DFT results

uncharged aqueous species [Hf(C8H4O4)(OH)2(H2O)3], pentagonal bipyramidal, singlet, ligand bound by 2 carboxyl O; ligand, in any protonation state: phthalate | B3LYP-D4/C-PCM with 12 explicit outer waters | mean hafnium–carboxyl oxygen bond length: 2.156 Å | mean Hf–OH bond distance: 2.064 Å | average Hf–OH₂ bond length: 2.268 Å | number of H-bonds donated to outer-shell waters: 6 | total number of HBs accepted from the outer solvating waters: 7